HSE06 on r²SCAN+rVV10 geometries gives the 180° domain wall on (100) in polar orthorhombic (Pca21) HfO2 (with the tetragonal pattern reversed and the polar layers in register, at -1% biaxial strain across the polar axis) (remark: not checked against measurements) a DW energy of 271.8 mJ/m² and a coherent wall-motion barrier per step with O passing through the cation plane of 37.7 mJ/m². RPBE//r²SCAN+rVV10 gives a neutral Sb atom on Si's site in −3.0% biaxially strained Si(001)-2×1 with H termination (2.22 nm² surface cell) (remark: r2SCAN+rVV10 missed its lab check; a state is metallic, and so sensitive to the k-mesh) a segregation energy from the ninth atomic layer to the sixth atomic layer (negative if favourable) of 0.00 eV and a segregation energy from the ninth atomic layer to the top atomic layer, with that site's H gone to the gas as ½ H2 (negative if favourable) of -1.38 eV. r²SCAN+rVV10 gives wurtzite GaN with B on 4.17% of the cation sites ((0001) film at 0% biaxial strain, one quasi-random Ga46B2N48 cell) a mean Ga charge state from Bader partitioning, positive for electron loss of 1.67 e, a mean B charge state from Bader partitioning, positive for electron loss of 2.20 e and a mean N charge state from Bader partitioning, positive for electron loss of -1.69 e. optB88-vdW//rev-vdW-DF2 gives isomerization of cyclic CCHCHCHCH(ads) to CHCHCHCHC(ads) over Al/Ir-terminated IrAl (110) (remark: the same calculation in rev-vdW-DF2 missed its lab check) an intrinsic activation energy of the surface step, from the adsorbed reactant of 0.88 eV. HSE gives Sb replacing Zn in zincite (zinc(II) oxide) (charge +2, spin 1/2, about C3v symmetry, nucleus: Sb with 4 O at 1.99 Å, part of the defect and with the most spin) (remark: this charge is never the stable one; the isotropic part lacks core polarization) an isotropic ¹²¹Sb hyperfine coupling constant of 10831 MHz and an anisotropic HFCC A_dip(¹²¹Sb) (with A∥ = A_iso + 2A_dip) of 7.03 MHz. r²SCAN on r²SCAN+rVV10 geometries gives a freestanding anatase (I41/amd) TiO2 (112) slab with 6 cation layers (ε_∥ = +2% (biaxial), no surface passivation) (remark: not checked against measurements; these methods wrongly put other TiO2 phases below rutile) an energy relative to the bulk rutile (P42/mnm) phase without strain of 263.8 meV per cation and an energy of the equally strained crystal that it was cut from relative to the bulk rutile (P42/mnm) phase without strain of -26.5 meV per cation. HSE06 on r²SCAN+rVV10 cells gives porous organosilicate glass (SiCOH) with two methyl groups to three Si (remark: the glass is a bond-switching model) a computed E_LUMO − E_HOMO, including tail states of 7.02 eV. rev-vdW-DF2 predicts that Ni12P5 (space group #87) (remark: not checked against measurements; has imaginary modes) has a heat of formation at 298 K from solid nickel and black phosphorus, with harmonic phonons of -0.476 eV/atom.